At the BEEF-vdW level, a neutral P vacancy in RbCd4P2As [R-3m] (32-atom cell) (remark: doubtful) shows a net spin magnetic moment per cell of 0.335 Bohr magnetons and a largest atomic spin magnetic moment of 0.018 Bohr magnetons.